Simulation summary

r2SCAN predicts that VCsO₃ (space group #57) has a maximum phonon frequency of 999 1/cm, a highest zone-center longitudinal optical phonon frequency of 999 1/cm, a mean vibrational frequency of 338 1/cm, a Debye temperature Θ_D based on the mean phonon frequency ⟨ω⟩ of 649 K, a largest frequency gap in the phonon band structure of 156 1/cm and a zero-point energy correction of 62.9 meV per atom.